Relaxed structures from a DFT study of interstitial C at the Σ9 (221)[1-10] symmetric tilt grain boundary in fluorite CoSi2

They can include metastable forms and reference structures, such as a clean host or a free molecule. Learned potentials proposed many of the starting structures, and made any amorphous part.

A periodic cell (CCo84Si168), relaxed in r2SCAN with the first 42 atoms held:
253
Lattice="11.276 0 0 0 11.276 0 0 0 24.9794" pbc="T T T"
Si 0.94 6.16 0.242
Si 4.698 6.16 0.242
Si 8.457 6.16 0.242
Co 2.819 4.987 0.597
Co 6.578 4.987 0.597
Co 10.336 4.987 0.597
Si 0.94 3.656 0.816
Si 4.698 3.656 0.816
Si 8.457 3.656 0.816
Si 2.819 9.243 1.074
Si 6.578 9.243 1.074
Si 10.336 9.243 1.074
Co 0.94 8.095 1.354
Co 4.698 8.095 1.354
Co 8.457 8.095 1.354
Si 2.819 6.859 1.876
Si 6.578 6.859 1.876
Si 10.336 6.859 1.876
Si 0.94 1.265 1.994
Si 4.698 1.265 1.994
Si 8.457 1.265 1.994
Si 0.94 6.903 22.986
Si 4.698 6.903 22.986
Si 8.457 6.903 22.986
Si 2.819 1.221 23.104
Si 6.578 1.221 23.104
Si 10.336 1.221 23.104
Co 0.94 2.457 23.626
Co 4.698 2.457 23.626
Co 8.457 2.457 23.626
Si 2.819 3.605 23.905
Si 6.578 3.605 23.905
Si 10.336 3.605 23.905
Si 0.94 9.294 24.164
Si 4.698 9.294 24.164
Si 8.457 9.294 24.164
Co 2.819 10.625 24.382
Co 6.578 10.625 24.382
Co 10.336 10.625 24.382
Si 0.94 0.522 24.738
Si 4.698 0.522 24.738
Si 8.457 0.522 24.738
Co 2.813 0.004 2.098
Co 6.571 0.004 2.098
Co 10.329 0.004 2.099
Si 2.796 4.378 2.743
Si 6.554 4.383 2.745
Si 10.312 4.381 2.744
Si 0.922 9.984 2.706
Si 4.684 9.983 2.709
Si 8.44 9.983 2.711
Co 0.917 3.134 3.103
Co 4.678 3.135 3.107
Co 8.434 3.136 3.106
Si 2.799 1.873 3.565
Si 6.558 1.872 3.567
Si 10.313 1.872 3.565
Si 0.906 7.494 3.609
Si 4.666 7.496 3.611
Si 8.422 7.497 3.612
Co 2.784 6.26 4.063
Co 6.542 6.264 4.071
Co 10.299 6.263 4.067
Si 2.778 10.66 4.4
Si 6.537 10.662 4.403
Si 10.29 10.66 4.402
Si 0.9 4.999 4.487
Si 4.66 4.999 4.497
Si 8.417 5 4.494
Co 0.892 9.41 4.868
Co 4.655 9.413 4.874
Co 8.407 9.41 4.878
Si 0.882 2.516 5.343
Si 4.645 2.524 5.35
Si 8.398 2.523 5.349
Si 6.525 8.148 5.383
Si 2.769 8.154 5.355
Si 10.282 8.152 5.369
Co 2.764 1.258 5.748
Co 10.272 1.258 5.75
Co 6.522 1.258 5.752
Si 0.878 0.012 6.181
Si 4.641 0.009 6.196
Si 8.394 0.002 6.212
Si 2.748 5.61 6.247
Si 6.505 5.626 6.26
Si 10.262 5.619 6.254
Co 0.865 4.362 6.705
Co 4.626 4.371 6.725
Co 8.381 4.372 6.719
Si 2.743 3.106 7.126
Si 6.503 3.107 7.128
Si 10.257 3.107 7.125
Si 0.851 8.754 7.078
Si 4.622 8.756 7.085
Si 8.365 8.762 7.091
Co 2.734 7.484 7.555
Co 6.486 7.493 7.604
Co 10.239 7.494 7.579
Si 2.731 0.636 7.971
Si 6.492 0.64 7.977
Si 10.23 0.64 7.973
Si 0.84 6.24 8.029
Si 4.61 6.24 8.063
Si 8.352 6.239 8.058
Co 8.352 10.649 8.411
Co 0.83 10.664 8.364
Co 4.62 10.657 8.386
Si 2.727 9.437 8.757
Si 10.229 9.418 8.825
Si 0.82 3.747 8.891
Si 4.583 3.758 8.914
Si 8.343 3.755 8.908
Si 6.478 9.406 8.87
Co 2.714 2.487 9.374
Co 6.47 2.493 9.375
Co 10.229 2.492 9.376
Si 0.838 1.246 9.741
Si 4.598 1.239 9.742
Si 2.714 6.892 9.702
Si 10.169 6.888 9.724
Si 8.355 1.246 9.751
Si 6.45 6.913 9.774
Co 0.801 5.615 10.324
Co 4.552 5.617 10.413
Co 8.314 5.609 10.379
Si 2.671 4.357 10.488
Si 6.437 4.358 10.501
Si 10.203 4.358 10.514
Si 0.788 10.094 10.541
Si 4.584 10.043 10.589
Si 8.333 10.051 10.608
Co 2.675 8.85 10.96
Co 6.455 8.799 11.132
Co 10.209 8.818 11.07
Si 0.748 7.646 11.211
Si 4.57 7.648 11.409
Si 8.345 7.654 11.383
Si 2.74 1.946 11.657
Si 10.264 1.949 11.651
Si 6.489 1.962 11.656
Co 0.838 0.613 11.909
Co 4.594 0.628 11.9
Co 8.341 0.643 11.909
Si 10.195 10.722 12.245
Si 2.703 10.715 12.277
Si 6.453 10.725 12.263
C 2.111 7.967 12.434
Si 3.044 5.08 12.689
Si 6.776 5.099 12.707
Si 10.562 5.165 12.708
Co 1.15 6.403 13.033
Co 4.889 6.281 13.107
Co 8.626 6.287 13.062
Si 6.719 7.608 13.336
Si 10.4 7.671 13.266
Si 1.051 2.027 13.565
Si 4.802 2.015 13.569
Si 8.59 2.033 13.568
Co 2.928 3.185 13.838
Co 6.696 3.161 13.832
Co 10.466 3.211 13.809
Si 3.116 7.382 13.765
Si 8.579 4.419 14.349
Si 1.071 4.464 14.328
Si 4.837 4.397 14.374
Si 2.958 10.032 14.547
Si 6.73 10.023 14.489
Si 10.483 10.041 14.481
Co 1.072 0.006 14.627
Co 8.597 0.011 14.608
Co 4.843 11.271 14.625
Si 2.939 1.288 15.21
Si 6.701 1.291 15.212
Si 10.462 1.31 15.199
Si 8.598 6.895 15.22
Si 1.088 6.897 15.289
Si 4.912 6.876 15.329
Co 10.486 8.145 15.569
Co 6.736 8.15 15.619
Co 2.989 8.159 15.766
Si 2.932 3.78 16.097
Si 6.698 3.77 16.098
Si 10.456 3.785 16.083
Si 1.073 9.411 16.094
Si 4.861 9.423 16.108
Si 8.607 9.413 16.067
Co 8.573 5.01 16.546
Co 1.054 5.012 16.55
Co 4.815 4.993 16.575
Si 1.038 0.625 16.916
Si 4.803 0.622 16.921
Si 8.562 0.621 16.907
Si 6.707 6.265 17.014
Si 10.442 6.278 16.986
Si 2.934 6.246 17.057
Co 2.916 1.872 17.378
Co 6.679 1.87 17.381
Co 10.431 1.881 17.37
Si 10.432 8.753 17.839
Si 1.03 3.134 17.879
Si 4.792 3.119 17.893
Si 8.549 3.135 17.879
Si 6.677 8.757 17.866
Si 2.91 8.773 17.952
Co 1.016 10.032 18.277
Co 4.8 10.034 18.29
Co 8.554 10.021 18.256
Si 2.902 0.006 18.721
Si 6.676 0.004 18.718
Si 10.415 0.013 18.715
Si 1.013 5.638 18.758
Si 4.774 5.638 18.775
Si 8.535 5.639 18.753
Co 6.652 6.896 19.223
Co 10.407 6.898 19.208
Co 2.888 6.888 19.259
Si 2.877 2.517 19.596
Si 6.639 2.517 19.597
Si 10.394 2.519 19.591
Si 1 8.164 19.636
Si 4.772 8.162 19.64
Si 8.528 8.166 19.626
Co 0.992 3.775 20.099
Co 4.753 3.772 20.107
Co 8.509 3.779 20.096
Si 0.979 10.647 20.494
Si 4.743 10.647 20.502
Si 8.504 10.643 20.481
Si 2.866 5.017 20.588
Si 6.627 5.025 20.576
Si 10.385 5.028 20.567
Co 2.857 0.632 20.912
Co 6.621 0.631 20.911
Co 10.374 0.635 20.909
Si 0.974 1.863 21.367
Si 4.735 1.86 21.369
Si 8.493 1.866 21.366
Si 2.841 7.511 21.429
Si 6.604 7.51 21.411
Si 10.361 7.508 21.402
Co 0.96 8.775 21.876
Co 4.724 8.775 21.878
Co 8.482 8.774 21.87
Si 2.842 10.022 22.235
Si 6.606 10.021 22.235
Si 10.359 10.024 22.233
Si 0.957 4.346 22.266
Si 4.716 4.346 22.27
Si 8.476 4.346 22.265
Co 2.826 5.641 22.891
Co 6.585 5.642 22.88
Co 10.345 5.641 22.875

A periodic cell (CCo84Si168), relaxed in r2SCAN with the first 42 atoms held:
253
Lattice="11.276 0 0 0 11.276 0 0 0 24.9794" pbc="T T T"
Si 0.94 6.16 0.242
Si 4.698 6.16 0.242
Si 8.457 6.16 0.242
Co 2.819 4.987 0.597
Co 6.578 4.987 0.597
Co 10.336 4.987 0.597
Si 0.94 3.656 0.816
Si 4.698 3.656 0.816
Si 8.457 3.656 0.816
Si 2.819 9.243 1.074
Si 6.578 9.243 1.074
Si 10.336 9.243 1.074
Co 0.94 8.095 1.354
Co 4.698 8.095 1.354
Co 8.457 8.095 1.354
Si 2.819 6.859 1.876
Si 6.578 6.859 1.876
Si 10.336 6.859 1.876
Si 0.94 1.265 1.994
Si 4.698 1.265 1.994
Si 8.457 1.265 1.994
Si 0.94 6.903 22.986
Si 4.698 6.903 22.986
Si 8.457 6.903 22.986
Si 2.819 1.221 23.104
Si 6.578 1.221 23.104
Si 10.336 1.221 23.104
Co 0.94 2.457 23.626
Co 4.698 2.457 23.626
Co 8.457 2.457 23.626
Si 2.819 3.605 23.905
Si 6.578 3.605 23.905
Si 10.336 3.605 23.905
Si 0.94 9.294 24.164
Si 4.698 9.294 24.164
Si 8.457 9.294 24.164
Co 2.819 10.625 24.382
Co 6.578 10.625 24.382
Co 10.336 10.625 24.382
Si 0.94 0.522 24.738
Si 4.698 0.522 24.738
Si 8.457 0.522 24.738
Co 2.816 0.004 2.096
Co 6.574 0.004 2.096
Co 10.334 0.002 2.097
Si 2.808 4.375 2.744
Si 6.564 4.37 2.741
Si 10.323 4.369 2.74
Si 0.934 9.983 2.71
Si 4.688 9.982 2.711
Si 8.448 9.984 2.707
Co 0.93 3.13 3.112
Co 4.686 3.128 3.111
Co 8.444 3.125 3.107
Si 2.808 1.862 3.58
Si 6.565 1.86 3.581
Si 10.327 1.864 3.574
Si 0.924 7.486 3.61
Si 4.681 7.49 3.609
Si 8.438 7.489 3.607
Co 10.316 6.249 4.06
Co 2.805 6.255 4.07
Co 6.558 6.253 4.062
Si 2.8 10.657 4.405
Si 6.553 10.651 4.401
Si 10.318 10.655 4.403
Si 0.923 4.99 4.501
Si 4.679 4.987 4.501
Si 8.433 4.984 4.489
Co 0.921 9.405 4.874
Co 4.673 9.406 4.876
Co 8.432 9.409 4.868
Si 8.424 2.492 5.346
Si 10.311 8.152 5.339
Si 0.915 2.513 5.355
Si 4.671 2.499 5.352
Si 2.795 8.14 5.376
Si 6.549 8.144 5.358
Co 2.787 1.241 5.771
Co 6.542 1.227 5.772
Co 10.314 1.243 5.76
Si 6.536 5.596 6.243
Si 10.295 5.574 6.231
Si 0.91 11.258 6.228
Si 4.662 11.256 6.238
Si 8.431 11.265 6.217
Si 2.796 5.606 6.255
Co 4.673 4.341 6.727
Co 8.409 4.335 6.711
Co 0.911 4.364 6.735
Si 2.79 3.096 7.133
Si 10.3 3.094 7.125
Si 0.902 8.73 7.076
Si 4.652 8.745 7.08
Si 8.413 8.741 7.069
Si 6.541 3.068 7.158
Co 10.287 7.453 7.52
Co 2.78 7.476 7.593
Co 6.529 7.48 7.562
Si 2.77 0.63 7.985
Si 6.526 0.593 7.997
Si 10.292 0.627 7.979
Si 0.898 6.25 8.046
Si 4.653 6.22 8.046
Si 8.377 6.209 8.008
Co 0.879 10.605 8.442
Co 4.611 10.613 8.445
Co 8.43 10.626 8.419
Si 6.52 9.396 8.797
Si 10.277 9.372 8.779
Si 4.679 3.726 8.919
Si 8.394 3.722 8.902
Si 0.888 3.791 8.924
Si 2.765 9.35 8.878
Co 6.567 2.428 9.424
Co 2.784 2.516 9.397
Co 10.298 2.486 9.379
Si 10.206 6.779 9.623
Si 0.905 1.281 9.658
Si 2.757 6.877 9.747
Si 6.491 6.858 9.712
Si 4.659 1.225 9.764
Si 8.46 1.192 9.808
Co 4.648 5.604 10.348
Co 8.381 5.569 10.36
Co 0.804 5.736 10.436
Si 6.509 4.305 10.537
Si 10.263 4.338 10.499
Si 2.728 4.413 10.499
C 10.023 8.486 10.479
Si 4.591 9.985 10.627
Si 8.353 9.997 10.564
Si 1.085 10.183 10.586
Co 6.487 8.777 10.993
Si 8.342 7.611 11.243
Co 2.535 8.614 11.247
Si 4.605 7.632 11.388
Si 0.358 7.964 11.459
Si 6.675 1.843 11.696
Si 10.376 1.998 11.657
Si 2.947 2.083 11.727
Co 1.115 0.751 11.804
Co 4.707 0.587 11.912
Co 8.6 0.424 11.974
Si 6.559 10.648 12.229
Co 9.751 9.099 12.338
Si 2.844 10.675 12.287
Si 10.692 10.999 12.515
Si 10.532 5.214 12.64
Si 2.973 5.138 12.707
Si 6.775 5.176 12.703
Co 1.125 6.489 12.943
Co 4.854 6.301 13.093
Co 8.628 6.43 13.056
Si 6.659 7.669 13.302
Si 3.014 7.621 13.424
Si 8.581 2.004 13.534
Si 1.04 2.096 13.538
Si 4.791 2.035 13.557
Si 10.491 7.499 13.667
Co 6.707 3.182 13.761
Co 10.436 3.275 13.763
Co 2.917 3.232 13.87
Si 4.831 4.428 14.348
Si 1.052 4.525 14.289
Si 8.557 4.479 14.315
Co 0.926 0.024 14.521
Si 10.357 9.891 14.519
Si 2.886 10.082 14.525
Si 6.67 10.085 14.495
Co 8.568 0.03 14.711
Co 4.764 0.054 14.672
Si 2.862 1.318 15.198
Si 6.668 1.321 15.203
Si 10.411 1.367 15.184
Si 1.083 6.933 15.233
Si 4.801 6.92 15.249
Si 8.546 6.915 15.281
Co 2.926 8.193 15.64
Co 6.676 8.177 15.592
Co 10.46 8.108 15.808
Si 2.902 3.799 16.107
Si 6.658 3.786 16.062
Si 10.419 3.811 16.058
Si 1.02 9.444 16.073
Si 4.801 9.442 16.083
Si 8.542 9.416 16.13
Co 1.021 5.041 16.514
Co 8.524 5.013 16.538
Co 4.779 5.024 16.551
Si 0.987 0.642 16.883
Si 8.525 0.645 16.942
Si 4.756 0.65 16.926
Si 2.905 6.296 16.998
Si 6.651 6.292 16.989
Si 10.398 6.23 17.059
Co 2.86 1.885 17.377
Co 6.635 1.901 17.375
Co 10.407 1.911 17.361
Si 4.748 3.143 17.873
Si 8.514 3.148 17.874
Si 0.999 3.168 17.871
Si 2.878 8.779 17.875
Si 6.634 8.773 17.858
Si 10.381 8.786 17.964
Co 4.756 10.041 18.272
Co 8.5 10.047 18.301
Co 0.994 10.056 18.26
Si 2.875 0.018 18.715
Si 6.623 0.029 18.715
Si 10.385 0.035 18.709
Si 0.993 5.65 18.745
Si 8.501 5.644 18.754
Si 4.747 5.653 18.753
Co 2.865 6.907 19.219
Co 6.622 6.907 19.212
Co 10.38 6.89 19.258
Si 2.851 2.529 19.592
Si 6.611 2.529 19.595
Si 10.373 2.53 19.589
Si 0.985 8.177 19.63
Si 4.742 8.176 19.627
Si 8.493 8.169 19.644
Co 0.971 3.79 20.095
Co 4.727 3.785 20.092
Co 8.488 3.782 20.096
Si 0.965 10.654 20.491
Si 4.724 10.652 20.491
Si 8.479 10.657 20.508
Si 2.848 5.036 20.57
Si 6.605 5.034 20.566
Si 10.363 5.023 20.587
Co 2.841 0.639 20.908
Co 6.598 0.644 20.911
Co 10.361 0.643 20.907
Si 0.961 1.875 21.364
Si 4.716 1.872 21.365
Si 8.478 1.871 21.366
Si 2.835 7.513 21.41
Si 6.592 7.513 21.406
Si 10.351 7.513 21.429
Co 0.956 8.779 21.872
Co 4.713 8.777 21.872
Co 8.47 8.778 21.88
Si 2.835 10.027 22.232
Si 6.59 10.028 22.233
Si 10.352 10.029 22.233
Si 0.951 4.348 22.266
Si 4.708 4.348 22.263
Si 8.467 4.347 22.265
Co 2.823 5.642 22.877
Co 6.583 5.641 22.874
Co 10.341 5.641 22.89

A slab (CCo84Si168), relaxed in r2SCAN with the first 42 atoms held:
253
Lattice="11.276 0 0 0 11.276 0 0 0 37.57" pbc="T T F"
Si 0.838 6.887 16.794
Si 4.597 6.887 16.794
Si 8.356 6.887 16.794
Si 2.748 1.218 16.913
Si 6.507 1.218 16.913
Si 10.266 1.218 16.913
Co 0.875 2.453 17.428
Co 4.633 2.453 17.428
Co 8.392 2.453 17.428
Si 2.754 3.601 17.701
Si 6.513 3.601 17.701
Si 10.271 3.601 17.701
Si 0.875 9.292 17.97
Si 4.634 9.292 17.97
Si 8.392 9.292 17.97
Co 2.731 10.625 18.199
Co 6.49 10.625 18.199
Co 10.249 10.625 18.199
Si 0.838 0.519 18.541
Si 4.596 0.519 18.541
Si 8.355 0.519 18.541
Si 1.045 6.157 19.025
Si 4.804 6.157 19.025
Si 8.562 6.157 19.025
Co 2.91 4.987 19.367
Co 6.669 4.987 19.367
Co 10.427 4.987 19.367
Si 1.008 3.654 19.596
Si 4.766 3.654 19.596
Si 8.525 3.654 19.596
Si 2.888 9.239 19.865
Si 6.646 9.239 19.865
Si 10.405 9.239 19.865
Co 1.008 8.091 20.138
Co 4.767 8.091 20.138
Co 8.525 8.091 20.138
Si 2.893 6.856 20.653
Si 6.652 6.856 20.653
Si 10.41 6.856 20.653
Si 1.044 1.249 20.772
Si 4.803 1.249 20.772
Si 8.562 1.249 20.772
Si 2.748 5.024 6.491
Si 6.506 5.024 6.491
Si 10.265 5.024 6.49
Co 0.868 6.327 6.802
Co 4.626 6.327 6.803
Co 8.385 6.327 6.803
Si 2.747 7.514 7.315
Si 6.506 7.515 7.315
Si 10.265 7.515 7.315
Si 0.867 1.931 7.374
Si 4.626 1.931 7.374
Si 8.385 1.931 7.374
Co 2.746 3.149 7.701
Co 6.505 3.149 7.701
Co 10.263 3.149 7.701
Si 0.867 4.425 8.097
Si 4.625 4.425 8.097
Si 8.384 4.425 8.098
Si 2.746 10.044 8.155
Si 6.505 10.044 8.155
Si 10.263 10.044 8.155
Co 0.866 11.248 8.526
Co 4.625 11.247 8.526
Co 8.383 11.247 8.526
Si 2.746 1.25 8.992
Si 6.504 1.25 8.992
Si 10.263 1.25 8.992
Si 0.869 6.908 9.006
Si 4.627 6.908 9.006
Si 8.386 6.908 9.006
Co 2.748 8.147 9.487
Co 6.506 8.147 9.487
Co 10.265 8.147 9.487
Si 2.745 3.777 9.894
Si 6.504 3.777 9.894
Si 10.263 3.777 9.894
Si 0.867 9.398 9.897
Si 4.625 9.398 9.897
Si 8.384 9.398 9.897
Co 0.865 5.031 10.329
Co 4.624 5.031 10.329
Co 8.383 5.031 10.329
Si 0.864 0.619 10.74
Si 4.622 0.619 10.74
Si 8.381 0.619 10.74
Si 2.744 6.264 10.802
Si 6.502 6.264 10.802
Si 10.261 6.264 10.802
Co 2.742 1.879 11.197
Co 6.5 1.879 11.197
Co 10.259 1.879 11.197
Si 0.861 3.136 11.651
Si 4.62 3.136 11.651
Si 8.379 3.137 11.651
Si 2.74 8.77 11.697
Si 6.499 8.77 11.697
Si 10.258 8.77 11.697
Co 0.862 10.028 12.104
Co 4.62 10.028 12.105
Co 8.379 10.028 12.105
Si 2.741 0.001 12.517
Si 6.499 0.001 12.517
Si 10.258 0.001 12.517
Si 0.86 5.641 12.553
Si 4.619 5.641 12.553
Si 8.377 5.641 12.553
Co 2.738 6.886 13.025
Co 6.497 6.886 13.025
Co 10.256 6.886 13.025
Si 2.738 2.519 13.409
Si 6.497 2.519 13.409
Si 10.255 2.519 13.409
Si 0.857 8.155 13.439
Si 4.616 8.155 13.439
Si 8.374 8.155 13.439
Co 0.857 3.771 13.884
Co 4.615 3.771 13.884
Co 8.374 3.771 13.885
Si 0.859 10.637 14.316
Si 4.618 10.637 14.316
Si 8.376 10.637 14.316
Si 2.734 5.016 14.364
Si 6.493 5.016 14.364
Si 10.251 5.016 14.364
Co 2.738 0.627 14.716
Co 6.497 0.627 14.717
Co 10.255 0.627 14.717
Si 0.858 1.861 15.167
Si 4.617 1.861 15.167
Si 8.376 1.861 15.167
Si 2.727 7.503 15.214
Si 6.485 7.503 15.214
Si 10.244 7.503 15.214
Co 0.852 8.763 15.686
Co 4.61 8.763 15.686
Co 8.369 8.763 15.686
Si 2.732 10.016 16.049
Si 6.491 10.016 16.049
Si 10.25 10.016 16.049
Si 0.854 4.339 16.059
Si 4.613 4.339 16.059
Si 8.372 4.339 16.059
Co 2.723 5.628 16.663
Co 6.481 5.629 16.665
Co 10.239 5.628 16.664
Co 2.919 11.267 20.895
Co 6.68 11.267 20.897
Co 10.44 11.267 20.896
Si 2.907 4.377 21.517
Si 6.67 4.376 21.516
Si 10.427 4.378 21.519
Si 1.03 9.974 21.51
Si 4.788 9.978 21.503
Si 8.55 9.977 21.505
Co 1.032 3.127 21.879
Co 4.791 3.125 21.875
Co 8.55 3.125 21.884
Si 2.917 1.864 22.353
Si 6.676 1.865 22.352
Si 10.436 1.863 22.353
Si 1.025 7.494 22.401
Si 4.785 7.494 22.395
Si 8.545 7.495 22.399
Co 2.906 6.263 22.846
Co 6.668 6.262 22.847
Co 10.422 6.263 22.852
Si 4.788 5.001 23.24
Si 2.913 10.656 23.202
Si 6.671 10.657 23.201
Si 10.432 10.654 23.203
Si 1.028 4.998 23.265
Si 8.546 4.996 23.267
Co 1.035 9.404 23.687
Co 4.792 9.403 23.67
Co 8.553 9.408 23.676
Si 1.035 2.523 24.123
Si 4.792 2.524 24.12
Si 8.56 2.519 24.132
Si 2.912 8.149 24.166
Si 6.675 8.151 24.159
Si 10.429 8.151 24.169
Co 2.912 1.253 24.545
Co 6.675 1.258 24.542
Co 10.44 1.251 24.546
Si 8.553 0.003 25.001
Si 2.907 5.642 25.044
Si 6.685 5.635 25.045
Si 1.037 11.27 25.014
Si 4.799 11.274 24.99
Si 10.431 5.639 25.056
Co 4.795 4.404 25.446
Co 1.037 4.386 25.482
Co 8.556 4.381 25.49
Si 2.916 3.131 25.88
Si 6.68 3.127 25.886
Si 10.434 3.128 25.885
Si 4.798 8.745 25.888
Si 1.037 8.768 25.924
Si 8.555 8.768 25.906
Co 2.919 7.508 26.386
Co 6.681 7.5 26.373
Co 10.43 7.514 26.384
Si 2.931 0.62 26.748
Si 6.681 0.638 26.765
Si 10.423 0.619 26.755
Si 1.032 6.261 26.848
Si 4.799 6.264 26.848
Si 8.56 6.25 26.86
Co 4.802 10.628 27.194
Co 8.553 10.668 27.22
Co 1.042 10.655 27.252
Si 4.796 3.801 27.594
Si 1.047 3.778 27.685
Si 8.543 3.766 27.71
Si 2.911 9.405 27.686
Si 6.688 9.397 27.651
Si 10.443 9.413 27.689
Co 2.961 2.514 28.113
Co 6.629 2.535 28.119
Co 10.431 2.501 28.103
Si 1.058 1.32 28.349
Si 4.811 1.189 28.469
Si 8.532 1.275 28.537
Si 2.918 6.912 28.601
Si 6.673 6.877 28.584
Si 10.433 6.921 28.603
Co 1.027 5.606 29.076
Co 4.778 5.597 29.083
Co 8.573 5.62 29.095
Si 10.443 4.377 29.432
Si 4.823 10.047 29.399
Si 8.547 10.07 29.411
Si 2.867 4.428 29.5
Si 6.701 4.446 29.514
Si 1.053 10.253 29.599
Co 4.773 3.118 29.814
Co 6.685 8.79 29.847
Co 2.875 8.85 29.914
Co 10.497 8.864 29.922
C 1.057 0.907 30.247
Si 1.045 7.548 30.16
Si 4.787 7.596 30.187
Si 8.584 7.603 30.211
Si 2.815 1.693 30.258
Si 10.575 1.726 30.252
Si 6.702 1.868 30.355
Co 4.768 0.699 30.692
Co 8.62 0.708 30.739
Si 6.685 10.717 31.012
Si 3.26 10.507 31.262
Si 10.119 10.503 31.289
